Calculated properties

| formula | space group | system | method | remark | result |
|---|---|---|---|---|---|
| zirconium copper silicide ZrCuSi2 | P4/nmm | (100) facet, 3.7 Å film | PBE | doubtful | density of electronic states g(E) within roughly 0.2 eV on either side of the Fermi level 0.668 states/eV per atom |
| Ag-Cu-In compound Ag2CuIn | I-4m2 | - | PBE+D3 | - | density of electronic states g(E) within roughly 0.2 eV on either side of the Fermi level 0.292 states/eV per atom; mean Fermi speed 12.26 10⁵ m/s |
| tantalum titanium silicide TaTiSi2 | Cmmm | (010) facet, 11.4 Å film | PBEsol | - | density of electronic states g(E) within roughly 0.2 eV on either side of the Fermi level 0.617 states/eV per atom |
| hafnium vanadium telluride HfVTe4 | P2/m | - | vdW-DF-cx | - | density of electronic states g(E) within roughly 0.2 eV on either side of the Fermi level 0.527 states/eV per atom; spin polarisation near the Fermi level 61.42 %; largest atomic spin magnetic moment 1.605 μ_B |